crystal & symmetry & case & theory & remark & result \\
\hline
MgLaCu2Ga2 (10-10) surface & P-3m1 & 11.0 Å slab & SG4 & - & density of states within about 0.2 eV of the Fermi level 0.645 states/eV per atom \\
AgIn (10-10) surface & P6/mmm & 13.1 Å slab & r2SCAN+SOC & doubtful: it includes the strain energy of another functional's geometry & surface energy 0.55 J/m2 \\
AuAg5 & P-62m & point defect Pd_Ag (next to 9 Ag and 3 Au), 1 out of 30 & SOGGA & - & density of states within about 0.4 eV of the Fermi level 0.275 states/eV per atom \\
Fe2HfF8 (110) surface & I-42m & 3.5 Å slab & r2SCAN+rVV10 & doubtful: the cell isn't fully relaxed & largest spin moment on one atom 3.391 μB \\
SnPtSe4 & P-3m1 & Sb substituting for Sn, 1 in 4 & r2SCAN+rVV10 & - & lattice constant a 3.779 Å; lattice constant c 11.63 Å; mean distance from the doped site to its 6 nearest neighbours 2.756 Å; change in volume per atom 0.296 % \\
Rb2VCl3F (100) surface & Immm & 4.2 Å slab & AM05 & not the ground state & net magnetic moment 0.43 μB/atom \\
MgAgCl3 (11-20) surface & R-3 & 13.0 Å slab & HSEsol & - & computed smallest direct gap 4.240 eV \\
Ga6As5Sb & Pm & point defect In_Ga (site 2 of 6), 1 out of 24 & HSE06 & - & computed widest gap near the Fermi level 0.704 eV; computed gap between filled and empty levels 0.704 eV \\
RhPd5 (101) surface & P4/mmm & 10.6 Å slab & MS-B86bl & doubtful & density of states within about 0.2 eV of the Fermi level 1.955 states/eV per atom \\
CaLaZnIn & F-43m & (110) surface, 8.0 Å film & r2SCAN & - & mean distance to the nearest neighbour 3.202 Å; distance between the film's outermost nuclei 5.587 Å; shortest distance between two atoms 3.075 Å \\
CdZn4S2Se3 (100) surface & Imm2 & 3.9 Å slab & r2SCAN+D3(BJ)-ATM & doubtful: it includes the strain energy of another functional's geometry & surface energy 0.45 J/m2 \\
Sc6Ru5Sn (001) surface & Immm & 6.8 Å slab & PBEsol & - & surface energy 2.24 J/m2 \\
BaSrBiCl & Cm & - & AFQMC & - & cohesive energy 3.594 eV/atom \\
IrPdCuGa & F-43m & - & PET-OMat-S (machine-learned potential) & - & longitudinal speed of sound in a polycrystal 4.618 km/s; transverse speed of sound in a polycrystal 2.206 km/s; elastic Debye temperature 307.6 K \\
Hf3Zr3GaSb2 & P-62m & - & PET-OMAD-S (machine-learned potential) & - & bulk modulus 110 GPa \\
Cs2PbSn2Te4 (010) surface & C2/m & 8.8 Å slab & HSE03 & - & computed band gap 1.32 eV \\
ZrTi3W2Si4 & Amm2 & - & r2SCAN & - & density of states within about 0.4 eV of the Fermi level 0.409 states/eV per atom; energy of mixing from Ti2WSi2 and Zr2WSi2 in the P4/mbm structure 23.56 meV/atom; Poisson's ratio (Hill average) 0.232; longitudinal speed of sound in a polycrystal 6.714 km/s; transverse speed of sound in a polycrystal 3.965 km/s; elastic Debye temperature 526.8 K \\
Cu3Au-type VIr3 & - & point defect Fe_V, 1 out of 8 & PBEsol & - & substitution energy 1.68 eV \\
AuCu2NiSn2 (100) surface & C2/m & 19.5 Å slab & HSE06 & doubtful: it includes the strain energy of another functional's geometry & surface energy 0.91 J/m2 \\
EuI2 (001) surface & Pnma & 8.2 Å slab & HSE06 & - & electron affinity 2.95 eV \\
Co6PtNi2Al3 & C2/m & neutral point defect V_Ni, supercell size: 24 atoms & HSE06 & doubtful: the cells may be in different spin or electronic states, so their differences needn't come from the stated change & density of states within about 0.4 eV of the Fermi level 0.281 states/eV per atom; spin polarisation near the Fermi level -10.94 %; net spin moment of the cell 22.1 μB; largest spin moment on one atom 1.795 μB \\
ScSeS (100) surface & P2_1 & 11.0 Å slab & r2SCAN & doubtful: differences from other cells or methods may come from unequal k-meshes, smearings or other settings & surface energy 0.60 J/m2 \\
MgPd2Ga & P4/mmm & point defect Zn_Ga, 1 out of 8 & HSE06 & - & density of states within about 0.4 eV of the Fermi level 0.311 states/eV per atom \\
Mg2CuInSe4 & Cm & neutral Se vacancy (next to 1 In and 3 Mg), 32-atom cell, from the pure elements & r2SCAN & - & formation energy 3.49 eV \\
Ba3ZrTa2O9 & P4/mmm & neutral point defect V_Ba (site 1 of 2), 30-atom host supercell, chemical potentials taken from the elemental phases & MACE-MPA-0 (machine-learned potential) & - & formation energy 1.20 eV \\
Pd2InGa & P6_3/mmc & - & r2SCAN+D3(BJ)-ATM & - & density of states within about 0.4 eV of the Fermi level 0.288 states/eV per atom \\
6H-ZnS & - & point defect Ge_S (site 1 of 3), 1 out of 24 & r2SCAN & - & substitution energy 4.48 eV \\
AgCrTiS4 & I2_12_12_1 & neutral point defect V_Ag, 28-atom host supercell, chemical potentials taken from the elemental phases & N12 & doubtful: it includes the strain energy of another functional's geometry & formation energy 0.61 eV \\
LiAgMoO4 (100) surface & I-4 & 12.6 Å slab & HSE06 & - & computed smallest direct gap 4.511 eV \\
TiIrCoSi (110) surface & F-43m & 4.2 Å slab & LDA & not the ground state & work function 4.45 eV \\
CaY2Se4 & P2/m & point defect Bi_Se (4-fold site), 1 out of 16 & PBEsol+SOC & doubtful & net spin moment of the cell 0.493 μB; largest spin moment on one atom 0.144 μB; largest orbital moment on one atom, in size 0.034 μB \\
CaPtPdGa2 & P4/nmm & neutral point defect Ga_Pd, 30-atom host supercell, chemical potentials taken from the elemental phases & PBEsol & - & formation energy 1.03 eV \\